Computed values

LDA predicts that hcp Al [P63/mmc] (+0.8% uniaxial strain along [0001]) has a density of electronic states g(E) within roughly 0.2 eV on either side of the Fermi level of 0.407 states/eV per atom, a ⟨v_F⟩ of 15.15 10⁵ m/s, an energy relative to the unstrained structure of 0.665 meV atom⁻¹ and a uniaxial tensile stress (negative in compression) of 0.900 GPa.
PET-OMat-S (machine-learned potential) predicts that YIrP [P-62m, no. 189] (remark: without LO-TO splitting) has an ω_max(Γ) of 325 cm^-1.